Calculations on the breaking of the Si–N linkage by the OH⁻ ion in water for hydrogen-rich nitride or polysilazane modeled as the SiH3-NHSiH3 cluster (associative pathway, 3 additional explicit waters, etchant concentration 1 mol/L) with B3LYP-D4/C-PCM (remark: this method missed its lab check; ωB97M-V's Si-N barriers are far below those from measured etch rates) yield a rise in G at 25 °C evaluated between the same two points as the ωB97M-V barrier of 49.7 kJ/mol. With HSE06-D3(BJ)//r2SCAN+rVV10, we obtain for the etch step SOCl2(g) → Cl (on 1 Si) + SOCl (on 1 Si) (SOCl2 breaking its S-Cl bond) on bare Si(100) slab with p(2×2) dimer buckling (simulation cell of 1.18 nm²) (remark: not checked against measurements; its electronic state is in doubt) an energy of reaction (infinitely separated reactants to product) of -3.07 eV. Calculations on the aqueous cleavage of the Al-O bond of Al(OH)2(H2O)-OAl(OH)2(H2O) (a cluster model of Al2O3) by NH3 (3 further explicit waters, etchant at 1 mol/L, a path on which the metal first binds the new group) with ωB97M-V/C-PCM//B3LYP-D4 (remark: this method missed its lab check; the change with temperature is unreliable; the metal has fewer neighbors than in many solids, so may react far more easily than its film; the metal may hold too few waters; ωB97M-V's barriers on metals are below measured ones; forms with a further bridge, which can be much lower, were left out) yield a common logarithm of the transition-state theory (TST) rate per bond per second in 1 molar etchant at 80 °C of 4.9. With ωB97M-V//ωB97X-D3(BJ), we obtain for the gas-phase EI fragmentation TiF2Cl + e⁻ → [TiFCl]⁺ + F + 2e⁻ (remark: not checked against measurements) a 0 K thermochemical threshold energy of 14.15 eV. With r²SCAN, we obtain for SiGe (F-43m) with Tl on 6.25% of the Ge sites (1.5×10²¹ cm⁻³) (ordered alloy, periodic array of neutral dopants, at the undoped r2SCAN lattice, no spin-orbit coupling) (remark: the same calculation in HSE06 missed its lab check) a theoretical dopant-induced band-gap change ΔEg between host-derived band edges of -0.194 eV. Calculations on one P atom replacing one C atom at the (0001)-plane stacking fault SF(4,1) in silicon carbide [P6_3mc] (4H polytype, Zhdanov notation read towards the Si face, charge state +1) with r2SCAN (VASP) (remark: not checked against measurements; uncertain by about 0.005 eV from the potential step across the fault) yield an energy change on moving the guest from a bulk cubic site on its lower-energy side of the polar fault to the site nearest the fault plane (negative if bound) of 0.098 eV and an energy change on moving the guest from a bulk cubic site on its lower-energy side of the polar fault to the lowest-energy site near the fault (negative if bound) of 0.005 eV. Calculations on the I2 stacking fault on (0001) in Ru [P63/mmc] (under 2% tensile biaxial strain in the plane) with PBEsol on r2SCAN geometries (remark: not checked against measurements) yield a planar fault energy of 720 mJ/m². Calculations on an ordered monolayer of the phosphonic acid C8H19O3P (R-PO(OH)2 → RPO3H* + H*, R = octyl, H* on a surface anion) on clean monoclinic WO3(001) (Γ = 1.84 molecules nm⁻², 1/cell) with r2SCAN+rVV10 on rev-vdW-DF2 geometries (remark: not checked against measurements; protons moved, so the layer isn't quite the equation's product) yield a SAM formation energy per molecule vs the unfunctionalized surface and gas-phase precursor (negative if exothermic) of -2.68 eV. Calculations on an indium-for-hafnium substitution in monoclinic hafnium oxide [P2_1/c] (charge +1, spin 1, about C1 symmetry, nucleus: Hf with 7 O at 2.07 to 2.19 Å, 3.7 Å from the atom with the most spin) with r2SCAN on HSE06 geometries (remark: a lower, rearranged state exists) yield a spin density integrated over the atom's Voronoi cell of -0.017 electrons. With ωB97M(2)//PBE0-D3(BJ), we obtain for the gas-phase reaction HfCp2Cl2 → HfCp2Cl + Cl (remark: not checked against measurements) a ΔHr(T = 298 K) of 452.1 kJ/mol. Calculations on an O atom (neighbours In at 2.05 Å (which has 5 O), In at 2.09 Å (6 O), In at 2.29 Å (4 O); 2.26 Å from the defect) at an O vacancy holding one H (charge -1; as H on metal; the missing O was bonded to 3 In and 1 Zn; nearest metals Ga at 1.6 Å, In at 1.7 Å, In at 2.4 Å, Zn at 3.0 Å and In at 3.6 Å) in amorphous In-Ga-Zn oxide (In:Ga:Zn = 2:1:1) with r²SCAN (remark: such values missed their lab check; a learned potential made the glass; metals trap two of the electrons, and in HSE06 such forms are almost never as stable as charge +1) yield a NQCC C_Q for ¹⁷O of 5.58 MHz and a ηQ of 0.60. Calculations on the Σ5 (210)[001] symmetric tilt grain boundary in bcc Ta with r2SCAN + Landauer transport (remark: this method missed its lab check; may include another fault beside the boundary; may depend on the cell's size) yield a RA product of 1.23 fΩ m², a mean electron reflectivity of 68.2 % and a specific Landauer conductance (per unit area) of 0.5532 ×10¹⁵ S/m².